Within transition-state theory on rev-vdW-DF2//r²SCAN+rVV10, the reaction MoO2Cl2 → MoO2Cl* + Cl* at a full inhibitor layer of butanethiol (bound by BuSH + OH* → C4H9S* + H2O; 3.8 per nm²) on hydroxylated m-HfO₂(1̄11) (2.3 terminal OH/nm², 2.3 bridging OH/nm²) (A = 1.31 nm², P = 10 Pa) (remark: not checked against measurements; from a constrained structure, not a true saddle; the top may be a constrained point on the way into the layer; the top of the way in, as none of the reaction's own was located; with estimated vibrations) is found to have a log10 k_fwd (k_fwd in s⁻¹, adsorbed reactant) at 400 °C of 7.6. Within transition-state theory on optB88-vdW//r²SCAN+rVV10, the reaction C7H18NSi* + H2O → SiMe3(NEt2) + OH* at a full inhibitor layer of (diethylamino)trimethylsilane (bound by SiMe3(NEt2) → SiC7H18N* + ½ H2; 1.9 per nm²) on clean Ru(0001) (A = 1.57 nm², P = 10 Pa) (remark: r2SCAN+rVV10 missed its lab check on layers' densities and losses; other bonds change too) is found to have an Arrhenius desorption energy E_des of the gaseous product, T = 250 °C of 1.20 eV and a log10 of the first-order rate constant for desorption of the gaseous product in s⁻¹ at 250 °C of 6.0. The reaction Ru(acac)2(CO)2 → Ru(acac)(CO)2* + acac* (Ru(acac)2(CO)2 = bis(acetylacetonato)dicarbonylruthenium) on clean TiN(100) (1.78 nm² periodic slab model) was studied in rev-vdW-DF2//r²SCAN+rVV10 (remark: r2SCAN+rVV10 missed its lab check on barriers; from a constrained structure, not a true saddle; the adsorbed molecule has a nearly broken bond), where its transition-state energy relative to the adsorbed state equals 3.39 eV. The reaction Ru(EtCp)* + H2 → RuH* + EtCpH on methylated amorphous SiO2 (a model of SiOCH), with 2.8 Si-CH3 and 1.4 OH per nm², carrying the product of O-H* + Ru(EtCp)(NC4H4) → O-Ru(EtCp)* + pyrrole (1.45 nm² cell, gas at 10 Pa) was studied in transition-state theory on HSE06-D3(BJ)//r²SCAN+rVV10 (remark: not checked against measurements; from a constrained structure, not a true saddle; one patch of a glass that a learned potential made; the adsorbed and transition states count from slightly different forms of the surface; the reference surface relaxed to a lower form; the slab may have a lower form; with estimated vibrations), where its log10 of the net rate per site in s⁻¹ at 150 °C, for this reaction in the absence of competing ones equals -27.8, its log10 of the net rate per site in s⁻¹ at 250 °C, for this reaction in the absence of competing ones equals -20.8, its log10 of the net rate per site in s⁻¹ at 350 °C, for this reaction in the absence of competing ones equals -16.2 and its log10 of the net rate per site in s⁻¹ at 450 °C, for this reaction in the absence of competing ones equals -12.8. The reaction [C6H5FN]* + MoCl5 → Cl* + [C6H5FN]MoCl4* at a full inhibitor layer of FC6H4NH2 (bound by FC6H4NH2 → C6H5NF* + ½ H2; 2.7 per nm²) on bare W(110) (1.48 nm² cell) was studied in r²SCAN+rVV10 (remark: not checked against measurements; from a constrained structure, not a true saddle), where its transition-state level, with the zero of energy at the separated reactants equals -1.01 eV. Within transition-state theory on optB88-vdW//r²SCAN+rVV10, the reaction [C5H7O2]* + CoCp(CO)2 → [C5H7O2]Co(C5H5)(CO)* + CO (CoCp(CO)2 = dicarbonyl(cyclopentadienyl)cobalt) at a full inhibitor layer of acetylacetone (enol) (bound by Hacac → C5H7O2* + ½ H2; 2.7 per nm²) on clean Cu(111) (A = 1.48 nm², P = 10 Pa) (remark: not checked against measurements; a higher saddle may lie on the way; no saddle was found; the products lie above the transition state; with estimated vibrations) is found to have a log10 of the net rate per site in s⁻¹ at 150 °C, for this reaction in the absence of competing ones of -17.5, a log10 of the net rate per site in s⁻¹ at 250 °C, for this reaction in the absence of competing ones of -13.8 and a log10 of the net rate per site in s⁻¹ at 350 °C, for this reaction in the absence of competing ones of -11.3.